Formula; Symmetry; System; Theory; Result
W3S4Se2; Cm, No. 8; neutral antisite tungsten on the selenium sublattice (site 2 of 2), 27 atoms/cell; DFT (r2SCAN); "net spin moment of the cell 2 μB; largest spin moment on one atom 1.707 μB"
pseudobrookite-type magnesium dititanate (0 0 1); -; film thickness 10.0 Å; DFT (PBE); ionization energy 6.09 eV